DFT results

tetragonal ordered CdSe0.8Te0.2 (I-4m2, #119) by DFT (PBE) => me* 0.05 m_e
monoclinic silver tantalum niobium oxide Ag2TaNbO6 (C2, #5) by DFT (PBE) => me* 0.71 m_e
trigonal hafnium zirconium tin oxide HfZrSnO6 (P3m1, #156) by r2SCAN meta-GGA => me* 0.76 m_e
hexagonal ordered W0.5Mo0.5Te2 (P-6m2, #187) by DFT (PBE) => me* 0.47 m_e